DFT results

1. Ge(111), with one Cl on each top Ge atom, after adsorbing 6.4 Cl per nm², reaction HCl(g) → Cl(surface) + 1/2 H2(g), 1.25 nm² cell: HSE06//r²SCAN+rVV10 (remark: r2SCAN+rVV10 missed its lab check on metals; a rebuilt layer, which a real surface needn't reach) average ΔE of reaction over the coverage range from zero to the present coverage 0.03 eV